crystal & space group & theory & result \\
\hline
Zr$_{4}$Sc$_{2}$Ge$_{3}$C$_{3}$ & C2/c, monoclinic & DFT-r2SCAN & electron occupation of the 3d subshell per scandium atom 1.8; electron occupation of the 4d subshell per zirconium atom 2.9; electron occupation of the 4s subshell per germanium atom 1.5; band center ε_4s − E$_{F}$ of occupied Ge states -8.43 eV; electron occupation of the 4p subshell per germanium atom 2.9; band center ε_4p − E$_{F}$ of occupied Ge states -2.53 eV \\
La$_{2}$C$_{2}$F & C2/c, monoclinic & DFT-r2SCAN & electron occupation of the 5d subshell per lanthanum atom 1.7; band center ε_5d − E$_{F}$ of occupied La states -2.84 eV; electron occupation of the 4f subshell per lanthanum atom 0.2; band center ε_4f − E$_{F}$ of occupied La states -2.56 eV; electron occupation of the 2p subshell per carbon atom 2.8; band center ε_2p − E$_{F}$ of occupied C states -3.67 eV \\
Pb3GeBr6Cl2 & C2/m & r2SCAN+rVV10 & electron occupation of the 4p subshell per bromine atom 5.3; bromine 4p band centre (filled states only, valence band top at zero) -2.06 eV; electron occupation of the 3p subshell per chlorine atom 5.5; chlorine 3p band centre (filled states only, valence band top at zero) -2.52 eV \\
C10H12AgF4N2NbO3 & Cmme & r2SCAN+rVV10 & electron occupation of the 2p subshell per oxygen atom 4.9; oxygen 2p band centre (filled states only, valence band top at zero) -4.05 eV; electron occupation of the 2p subshell per nitrogen atom 3.6; nitrogen 2p band centre (filled states only, valence band top at zero) -5.32 eV; electron occupation of the 1s subshell per hydrogen atom 0.6; hydrogen 1s band centre (filled states only, valence band top at zero) -6.75 eV \\
Pt$_{4}$Pd$_{8}$Y & I4/mmm, tetragonal & DFT-r2SCAN & electron occupation of the 4d subshell per yttrium atom 1.7; band center ε_4d − E$_{F}$ of occupied Y states -2.85 eV; electron occupation of the 4d subshell per palladium atom 9.3; band center ε_4d − E$_{F}$ of occupied Pd states -2.50 eV; electron occupation of the 5d subshell per platinum atom 8.9; band center ε_5d − E$_{F}$ of occupied Pt states -3.41 eV \\
Pd$_{2}$Ca$_{2}$Sr$_{3}$ & C2/m, monoclinic & DFT-r2SCAN & electron occupation of the 4d subshell per palladium atom 9.7; band center ε_4d − E$_{F}$ of occupied Pd states -2.86 eV \\
LaAuAs & P3m1 & DFT-r2SCAN & electron occupation of the 5d subshell per lanthanum atom 2.1; band center ε_5d − E$_{F}$ of occupied La states -2.86 eV; electron occupation of the 4f subshell per lanthanum atom 0.2; band center ε_4f − E$_{F}$ of occupied La states -2.41 eV; electron occupation of the 5d subshell per gold atom 9.5; band center ε_5d − E$_{F}$ of occupied Au states -5.51 eV \\
ZnPt$_{3}$B & R$\bar{3}$m, rhombohedral & DFT-r2SCAN & electron occupation of the 5d subshell per platinum atom 9.0; band center ε_5d − E$_{F}$ of occupied Pt states -3.97 eV; electron occupation of the 3d subshell per zinc atom 10; band center ε_3d − E$_{F}$ of occupied Zn states -7.48 eV; electron occupation of the 2p subshell per boron atom 2.5; band center ε_2p − E$_{F}$ of occupied B states -5.77 eV \\
TaGdNaKO$_{5}$ & P4/nmm, tetragonal & DFT-r2SCAN & electron occupation of the 3p subshell per potassium atom 6.0; potassium 3p band centre (filled states only, valence band top at zero) -13.06 eV; electron occupation of the 5d subshell per gadolinium atom 1.1; gadolinium 5d band centre (filled states only, valence band top at zero) -3.05 eV; electron occupation of the 4f subshell per gadolinium atom 7.1; gadolinium 4f band centre (filled states only, valence band top at zero) -2.73 eV \\
ZnAuPdHf & F$\bar{4}$3m, cubic & DFT-r2SCAN & electron occupation of the 3d subshell per zinc atom 10; band center ε_3d − E$_{F}$ of occupied Zn states -7.54 eV \\
Ga$_{2}$Rh$_{3}$Ba & P6/mmm, hexagonal & DFT-r2SCAN & electron occupation of the 5p subshell per barium atom 5.9; band center ε_5p − E$_{F}$ of occupied Ba states -12.96 eV; electron occupation of the 4d subshell per rhodium atom 8.5; band center ε_4d − E$_{F}$ of occupied Rh states -1.99 eV; electron occupation of the 4s subshell per gallium atom 1.2; band center ε_4s − E$_{F}$ of occupied Ga states -6.78 eV \\
RbHTeOF$_{4}$ & C2/c, monoclinic & DFT-r2SCAN & electron occupation of the 4p subshell per rubidium atom 6.0; rubidium 4p band centre (filled states only, valence band top at zero) -7.74 eV; electron occupation of the 1s subshell per hydrogen atom 0.3; hydrogen 1s band centre (filled states only, valence band top at zero) -6.03 eV; electron occupation of the 5s subshell per tellurium atom 1.5; tellurium 5s band centre (filled states only, valence band top at zero) -7.55 eV \\
YAc2MoO6 & P21/c & r2SCAN+U & electron occupation of the 4d subshell per yttrium atom 1.2; yttrium 4d band centre (filled states only, valence band top at zero) -3.80 eV; electron occupation of the 6d subshell per actinium atom 1.1; actinium 6d band centre (filled states only, valence band top at zero) -3.71 eV; electron occupation of the 5f subshell per actinium atom 0.4; actinium 5f band centre (filled states only, valence band top at zero) -3.17 eV \\
Tl$_{5}$SeBr$_{2}$F & Cmc2$_{1}$, orthorhombic & r2SCAN+rVV10 & electron occupation of the 4p subshell per bromine atom 5.3; bromine 4p band centre (filled states only, valence band top at zero) -2.79 eV; electron occupation of the 2p subshell per fluorine atom 5.6; fluorine 2p band centre (filled states only, valence band top at zero) -4.17 eV \\
MgSrSb$_{2}$ & Pnma, orthorhombic & r2SCAN+rVV10 & electron occupation of the 5s subshell per antimony atom 1.8; band center ε_5s − E$_{F}$ of occupied Sb states -9.29 eV; electron occupation of the 5p subshell per antimony atom 4.3; band center ε_5p − E$_{F}$ of occupied Sb states -2.51 eV \\
AgInGeS4 & I-4, no. 82 & DFT-r2SCAN & electron occupation of the 4d subshell per silver atom 9.8; silver 4d band centre (filled states only, valence band top at zero) -2.65 eV; electron occupation of the 5s subshell per indium atom 1.0; indium 5s band centre (filled states only, valence band top at zero) -6.35 eV; electron occupation of the 5p subshell per indium atom 1.5; electron occupation of the 4s subshell per germanium atom 1.2 \\
ZnCa$_{3}$O$_{4}$ & Pmn2$_{1}$, orthorhombic & DFT-r2SCAN & electron occupation of the 3d subshell per zinc atom 10; zinc 3d band centre (filled states only, valence band top at zero) -4.50 eV; electron occupation of the 2p subshell per oxygen atom 5.4; oxygen 2p band centre (filled states only, valence band top at zero) -1.45 eV \\
AgRu$_{2}$La$_{4}$ & Cc, monoclinic & DFT-r2SCAN & electron occupation of the 5d subshell per lanthanum atom 2.2; band center ε_5d − E$_{F}$ of occupied La states -1.87 eV; electron occupation of the 4f subshell per lanthanum atom 0.2; band center ε_4f − E$_{F}$ of occupied La states -1.73 eV; electron occupation of the 4d subshell per ruthenium atom 7.4; band center ε_4d − E$_{F}$ of occupied Ru states -2.00 eV \\
AlZn$_{5}$ & C2/m, monoclinic & DFT-r2SCAN & electron occupation of the 3d subshell per zinc atom 10; band center ε_3d − E$_{F}$ of occupied Zn states -7.91 eV; electron occupation of the 3p subshell per aluminum atom 3.1; band center ε_3p − E$_{F}$ of occupied Al states -4.50 eV \\
LaCoNi & P-6m2 & DFT-r2SCAN & electron occupation of the 5d subshell per lanthanum atom 2.4; band center ε_5d − E$_{F}$ of occupied La states -2.31 eV; electron occupation of the 4f subshell per lanthanum atom 0.2; band center ε_4f − E$_{F}$ of occupied La states -1.63 eV; electron occupation of the 3d subshell per cobalt atom 7.8; band center ε_3d − E$_{F}$ of occupied Co states -2.07 eV \\
Tl$_{2}$S & P31m, trigonal & r2SCAN+rVV10 & electron occupation of the 6s subshell per thallium atom 1.7; thallium 6s band centre (filled states only, valence band top at zero) -4.70 eV; electron occupation of the 6p subshell per thallium atom 1.1; electron occupation of the 3p subshell per sulfur atom 4.6; sulfur 3p band centre (filled states only, valence band top at zero) -2.21 eV \\
Nb$_{2}$Ta$_{4}$C$_{3}$As$_{3}$ & C2/c, monoclinic & DFT-r2SCAN & electron occupation of the 5d subshell per tantalum atom 3.9; band center ε_5d − E$_{F}$ of occupied Ta states -4.15 eV; electron occupation of the 4d subshell per niobium atom 4.2; band center ε_4d − E$_{F}$ of occupied Nb states -3.84 eV; electron occupation of the 2p subshell per carbon atom 3.3; band center ε_2p − E$_{F}$ of occupied C states -5.14 eV \\
Fe$_{8}$WNb$_{3}$ & P3m1, trigonal & DFT-r2SCAN & electron occupation of the 4d subshell per niobium atom 4.4; band center ε_4d − E$_{F}$ of occupied Nb states -2.39 eV; electron occupation of the 5d subshell per tungsten atom 5.1; band center ε_5d − E$_{F}$ of occupied W states -2.21 eV; electron occupation of the 3d subshell per iron atom 6.7; band center ε_3d − E$_{F}$ of occupied Fe states -2.69 eV \\
La$_{7}$Ge$_{3}$ & P6$_{3}$mc, hexagonal & DFT-r2SCAN & electron occupation of the 5d subshell per lanthanum atom 2.1; band center ε_5d − E$_{F}$ of occupied La states -1.44 eV; electron occupation of the 4f subshell per lanthanum atom 0.1; band center ε_4f − E$_{F}$ of occupied La states -1.14 eV; electron occupation of the 4s subshell per germanium atom 1.4; band center ε_4s − E$_{F}$ of occupied Ge states -7.91 eV \\